Computed values

compound & space group & functional & mean shortest distance from In to any other atom [Å] \\
\hline
AsBa2InSn & P2_1/m & r2SCAN meta-GGA & 2.583 \\